[HSEsol] Cd2MgSe3 (#44), (010) slab, 19.2 Å thin film: theoretical band gap = 2.3 eV
[WC] CCoMgY2 (#123): density of states within about 0.4 eV of the Fermi level = 0.612 states/eV per atom
[BEEF-vdW] F6K2NaZn (#225), (110) slab, 11.7 Å thin film: density of states within about 0.2 eV of the Fermi level = 0.812 states/eV per atom
[r2SCAN+rVV10] Ni6SiV (#123), point defect Va_V^{×}, 32-atom simulation cell: density of states within about 0.4 eV of the Fermi level = 0.760 states/eV per atom
[r²SCAN] BaGa6Mg2 (#71), (100) slab, 8.6 Å thin film: work function = 3.7 eV
[AM05] WO3 (P63cm), N substituting for O (next to 1 W), 1 in 18: net spin moment of the cell = 1 μB, largest spin moment on one atom = 0.670 μB
[HISS] ordered ZnSn0.5Si0.5As2 (#121) (remark: doubtful): mean electron mass = 0.16 electron masses
[r²SCAN] ordered MgAl0.5Ga1.5Te4 (#5): mean electron mass = 0.48 electron masses
[r2SCANh] monazite lanthanum phosphate, point defect Va_O^{×} (site 3 of 4), 24-atom simulation cell: theoretical widest gap near the Fermi level = 4.771 eV, theoretical gap between filled and empty levels = 4.771 eV [measured: undoped LaPO4 (P21/c): band gap 8.7 eV]
[r²SCAN] La4BiAsSe2 (P2/m), Pb substituting for Bi, 16.7% Pb: density of states within about 0.4 eV of the Fermi level = 0.418 states/eV per atom
[PBEsol] C5Hf2Nb2W (#160): density of states within about 0.4 eV of the Fermi level = 0.285 states/eV per atom
[HSE06] RhSbZn (#216), (110) slab, 17.1 Å thin film: work function = 4.6 eV